DFT results

Rb2NaRhF6 (110) in Fm-3m, #225, thickness t = 9.0 Å by r2SCAN -> electron affinity 3.5 eV
Sn2Si5C in Cm, (010) surface, 3.9 Å film by PBEsol -> electron affinity 4.3 eV
thallium hexafluorogermanate (110) in Fm-3m, #225, thickness t = 6.0 Å by HSEsol -> electron affinity 2.6 eV
Pb5SnTe6 (010) in C2/m, #12, thickness t = 20.4 Å by r2SCAN -> electron affinity 3.9 eV